Computed values

LDA (VWN) run on FePt2Ni in P4/mmm, #123, (001) biaxial strain, ε = -1.5% finished: net spin moment = 1.1 μ_B/atom
PBEsol+DMFT run on L12 Fe3Ga in Pm-3m, +1.5% uniaxial strain along [111] finished: largest screened d-shell local moment in the paramagnetic phase = 1.679 Bohr magnetons, maximum short-time (τ = 0) d-shell moment = 2.272 Bohr magnetons
WC run on Fe8Au in Immm, #71, nonmagnetic calculation (remark: doubtful: the cells may differ in a second way, such as a distortion that only some of them made, so their differences needn't come from the stated change) finished: average DOS within approximately ±0.4 eV of the Fermi level = 1.530 states/eV per atom
DD-r2SCANH run on KTl2TaSe4 in I-42m, #121 finished: computed VBM–CBM gap = 3.1 eV